DFT results

| formula | system | functional | remark | result |
|---|---|---|---|---|
| a free-standing (010) film of 6 cation layers cut from polar orthorhombic (Pca21) HfO2 | polar axis c, at -3% biaxial strain, bare | LDA on r2SCAN+rVV10 geometries | not checked against measurements; it may have no barrier to the lower form; only metastable | surface energy per unit area (mean of both faces, relative to the equally strained crystal) 2.34 J m-2; energy relative to the unstrained bulk monoclinic (P21/c) phase 691.2 meV per cation; magnitude of the vacuum-level step across the film 0.00 eV |
| antipolar o-Hf₀.₅Zr₀.₅O₂ (010) film (Pbca, freestanding, 6 cation layers thick) | orientation referred to a 10.0 Å × 5.2 Å × 5.1 Å cell, cation planes alternately Hf and Zr, 2 surface O per 51 Å² on each face replaced with 2 F apiece | LDA on r2SCAN+rVV10 geometries | not checked against measurements | surface energy per unit area (mean of both faces, relative to the crystal and free HF and H2O at 0 K) 0.03 J m-2; E_rel w.r.t. bulk monoclinic P21/c, HF(g) and H₂O(g) at 0 K 34.2 meV per cation; relative energy of the parent bulk polymorph, referenced to bulk monoclinic P21/c 26.8 meV per cation; magnitude of the vacuum-level step across the film 0.16 eV |